{"formula": "a-Al2O3 with an OH site density of 7.2 sites/nm²", "case": "reaction O-H* + MoCl5 → O-MoCl4* + HCl at a full inhibitor layer of CF3COOH (bound by CF3COOH + OH* → C2O2F3* + H2O; 3.6 per nm²), 1.11 nm² of surface per supercell", "xc": "r2SCAN+rVV10", "remark": "one patch of a glass that a learned potential made; the slab has a lower form", "partial charge of the reacting O atom at the transition state from Bader analysis [e]": -1.34, "partial charge of the reacting H atom at the transition state from Bader analysis [e]": 0.47, "partial charge of the reacting Mo atom at the transition state from Bader analysis [e]": 2.19, "partial charge of the reacting Cl atom at the transition state from Bader analysis [e]": -0.47}
{"formula": "amorphous SiO2 with 4.1 OH per nm²", "case": "reaction O-H* + MoO2Cl2 → O-MoO2Cl* + HCl at a full inhibitor layer of trimethoxy(propyl)silane (bound by Si(nPr)(OMe)3 + H* → SiC5H13O2* + CH4O; 2.8 per nm²), less one molecule per cell,, 1.45 nm² cell", "xc": "r2SCAN+rVV10", "remark": "one patch of a glass that a learned potential made; the slab has a lower form", "partial charge of the reacting O atom at the transition state from Bader analysis [e]": -1.43, "partial charge of the reacting H atom at the transition state from Bader analysis [e]": 0.53, "partial charge of the reacting Mo atom at the transition state from Bader analysis [e]": 2.57, "partial charge of the reacting Cl atom at the transition state from Bader analysis [e]": -0.57}
{"formula": "a-HfO2 with an OH site density of 6.7 sites/nm²", "case": "reaction O-[C3H9Si]* + Hf(NMe2)4 → O-Hf(NMe2)3* + [C3H9Si]NMe2 (Hf(NMe2)4 = tetrakis(dimethylamido)hafnium) at a full inhibitor layer of (diethylamino)trimethylsilane (bound by SiMe3(NEt2) + H* → SiC3H9* + C4H11N; 2.5 per nm²), less one molecule per cell,, 1.19 nm² of surface per supercell", "xc": "r2SCAN+rVV10", "remark": "an unconfirmed saddle; one patch of a glass that a learned potential made; other bonds change too", "partial charge of the reacting O atom at the transition state from Bader analysis [e]": -1.54, "partial charge of the reacting Si atom at the transition state from Bader analysis [e]": 2.93, "partial charge of the reacting Hf atom at the transition state from Bader analysis [e]": 2.46, "partial charge of the reacting N atom at the transition state from Bader analysis [e]": -1.28}